First-principles data

Formula	Symmetry	System	Method	VBM depth below vacuum [eV]
monoclinic As2TeSe2	C2/m	(100) slab	r2SCAN meta-GGA	5.1